DFT results

When monoclinic ordered Mg0.75Hg0.25O (#10) is calculated with SevenNet-0 (machine-learned potential), the V/N is 11.1 Å^3/atom.
We ran SevenNet-0 (machine-learned potential) on MgCdAl4O8 (F-43m) and found that its V/N is 10.3 Å^3/atom.
When monoclinic titanium hafnium niobium oxide (TiHf2NbO8) (#3) is calculated with MACE-MPA-0 (machine-learned potential), the V/N is 13.5 Å^3/atom.
When rhombohedral BiSb3Se2Te4 (#160) is calculated with MACE-MPA-0+D3(BJ) (machine-learned potential), the V/N is 30.3 Å^3/atom.